DFT results

Crystal, Space group, System, Method, Remark, Formation energy [eV]
Mn2OS, R-3m, "neutral Mn vacancy, 28-atom cell, from the pure elements", PBEsol, not the ground state, -0.90
W4MoS5Se5, Cm, "neutral S_Se defect (site 4 of 5), 30-atom cell, μ_i = μ_i(pure element)", SCAN, doubtful: it includes the strain energy of another functional's geometry, -0.56
Mg2ZnO3, Pmmm, "neutral Mg-on-Zn antisite, 48-atom cell, from the pure elements", PET-OMat-S (machine-learned potential), -, -2.81
TiTaAl6, P4/mmm, "neutral V_Al defect (next to 8 Al and 4 Ta), 32-atom cell, μ_i = μ_i(pure element)", TPSS, doubtful: it includes the strain energy of another functional's geometry, 2.50
GeSiCSn, P3m1, "neutral Sn vacancy, 36-atom cell, from the pure elements", PET-OMAD-S (machine-learned potential), -, 4.13
Mg4P2Se, P4/mmm, "neutral Se_i defect, 28-atom cell, μ_i = μ_i(pure element)", PBE+D3(BJ), doubtful: it includes the strain energy of another functional's geometry, -2.76
BaAl4, I4/mmm, "neutral Al vacancy (5-fold site), under +1.5% of biaxial strain in the (001) plane, 25-atom cell, Al-rich", PBEsol, doubtful: it includes the strain energy of another functional's geometry, 1.25
HfZrS4, P-3m1, "neutral V_Zr defect, 24-atom cell, μ_i = μ_i(pure element)", PBE+D3(BJ), doubtful, 9.30
WMoO6, P4mm, "neutral V_W defect, 32-atom cell, μ_i = μ_i(pure element)", r2SCAN, doubtful: it includes the strain energy of another functional's geometry, 18.36
Mo6SbS8, R-3, "neutral O_i defect, 30-atom cell, μ_i = μ_i(pure element)", r2SCAN, doubtful: it includes the strain energy of another functional's geometry, -0.29
SnPtS2Te2, Cm, "neutral V_Pt defect, 24-atom cell, μ_i = μ_i(pure element)", PBE, doubtful: it includes the strain energy of another functional's geometry, 1.69
LiPd2Sb, Fm-3m, "neutral Li_Pd defect, 32-atom cell, μ_i = μ_i(pure element)", LDA, doubtful: it includes the strain energy of another functional's geometry, -0.32
BiPd, P63/mmc, "neutral V_Bi defect, 32-atom cell, Pd-rich growth conditions", PBE, doubtful: it includes the strain energy of another functional's geometry, 1.08
ScIn3Al2N6, Cm, "neutral In_Al defect (site 2 of 2), 36-atom cell, μ_i = μ_i(pure element)", PBE, doubtful: it includes the strain energy of another functional's geometry, 3.02
Hg2ZnSeTe2, Imm2, "neutral Se_Hg defect (next to 4 Te), 30-atom cell, μ_i = μ_i(pure element)", PBE, doubtful: it includes the strain energy of another functional's geometry, 1.67
Cu4IBr3, P-43m, "neutral Cu vacancy, 32-atom cell, from the pure elements", PBEsol, -, -0.74